1. Sr2LuRuO6 [P21/c]: HSE06 calculated band gap 2.34 eV
2. Sr2CaP2 [Cmc21]: LAK calculated band gap 2.00 eV